compound  space group  system  functional  remark  result
Ca2NiTe4O10Cl2  P-1  neutral missing O atom (VO) (site 5 of 5), 38-atom cell  HSE06  -  computed largest gap near EF 2.673 eV; computed HOMO-LUMO energy gap ΔEHL 2.673 eV; M_tot per cell 4 Bohr magnetons; maximum site-projected spin moment 1.720 Bohr magnetons
Na16Ba6N  Im-3m  neutral antisite Ba on the Na sublattice (BaNa) (8-fold site), 46-atom cell, from the pure elements  r²SCAN-L  doubtful: it includes the strain energy of another functional's geometry  energy of formation 0.22 eV
Ag5Cu  P-3m1  -  LDA  doubtful: it includes the strain energy of another functional's geometry  formation energy 0.06 eV/atom
(100)-oriented V2Pt3Pd surface  Cmmm  7.7 Å film  HSE06  -  computed band gap 0.00 eV
V2Pt3S3Se7  Cm  isolated sheet, 2 layers  r²SCAN+D3(BJ)-ATM  -  maximum site-projected spin moment 1.258 Bohr magnetons
SrCu4As2  P42/mnm  neutral interstitial As (As_{i}), 28-atom cell, from the pure elements  MS1  doubtful: it includes the strain energy of another functional's geometry  energy of formation 2.03 eV
Pd3Bi2MnO8  P-1  -  r²SCAN+rVV10  -  electronic DOS in a window of about ±0.4 eV centered on the Fermi energy 0.167 states/eV per atom; electron spin polarization in an energy window around EF 13.70 %; maximum site-projected spin moment 2.714 Bohr magnetons
La2Ni3Pd3Au  Cm  -  MACE-MPA-0 (machine-learned potential)  -  cell volume per atom 17.9 Å^3/atom
Au5Ag4Zn4  P-1  neutral Au vacancy (next to 8 Au and 4 Zn), 26-atom cell  SOGGA11  -  electronic DOS in a window of about ±0.4 eV centered on the Fermi energy 0.312 states/eV per atom
(010)-oriented Y6CSe3S2 surface  C2/m  11.6 Å film  r2SCAN  -  surface energy σ 1.00 J/m²
Mg3HfIn4  C2/m  Cd substituting for Mg (CdMg) (next to 4 Hf and 8 In), 1 in 12  HSE06  -  electronic DOS in a window of about ±0.4 eV centered on the Fermi energy 0.402 states/eV per atom
MgHg3Te4  I-42m  P substituting for Te, 1 in 16  r2SCAN  -  lattice parameter a 6.471 Å; lattice parameter c 13.09 Å; average distance from the impurity site to the 4 nearest atoms 2.484 Å; relative variation of the volume per atom -2.273 %